We ran RPA@PBEsol//r2SCAN+rVV10 on HNMe2 adsorbed on bare Si(100), with buckled dimers (p(2×2)) (coverage 0.85 per nm², intact) (remark: the same calculation in CCSD(T)-corrected RPA+rSE missed its lab check) and found that its adsorption energy, defined as E(adsorbate/surface) − E(surface) − E(free adsorbate) is -1.86 eV. When Hf(OMe)4 adsorbed on amorphous SiO2 with 4.1 Si-CH3 per nm² (coverage 0.69 per nm², intact) is calculated with ωB97M-V//r2SCAN+rVV10 (remark: not checked against measurements; one small patch, and a learned potential made the glass; counts from the monomer, though the vapour can be largely dimers), the adsorption energy, defined as E(adsorbate/surface) − E(surface) − E(free adsorbate) is -1.12 eV.